With DFT (r2SCAN), we obtain for the W_Hf-Va_Hf associate in monoclinic HfO2 (P21/c, monoclinic) (most stable configuration of each charge state) (remark: not checked against measurements) a P_min (q = -2, E_F at VBM), lowest principal value of the elastic dipole tensor P_ij (P > 0 for expansion) of -5.0 eV, a middle principal elastic dipole moment at charge -2, Fermi level at VBM (sign convention: positive expands the crystal) of -3.3 eV and a maximum eigenvalue of the elastic dipole tensor P_ij for q = -2 and E_F = E_VBM (positive = expansive) of 7.6 eV. Calculations on Ge on Si's site next to a vacancy of Si in 4H-SiC (P63mc) (in the lowest form on its migration path) with DFT-PBEsol (remark: a rival form or path lies close; the pair may not be bound; the supercell may bias an open shell's anisotropy; not checked against measurements) yield a P_min (q = -2, E_F at VBM), lowest principal value of the elastic dipole tensor P_ij (P > 0 for expansion) of 3.5 eV, a middle principal elastic dipole moment at charge -2, Fermi level at VBM (sign convention: positive expands the crystal) of 4.7 eV and a maximum eigenvalue of the elastic dipole tensor P_ij for q = -2 and E_F = E_VBM (positive = expansive) of 15.9 eV.